## O vacancy with added H near the amorphous HfO2/amorphous SiO2 interface, 5.5 Å deep in a-SiO2, measured from interface 1
r²SCAN results
remark: one site in one model; not checked against measurements
binding energy (positive if bound) relative to interstitial H 4.0 Å into the amorphous SiO2 (Fermi level at the VBM of amorphous HfO2): -0.98 eV
binding energy (positive if bound) relative to interstitial H 4.0 Å into the amorphous SiO2 (Fermi level at mid-gap of amorphous HfO2): 0.27 eV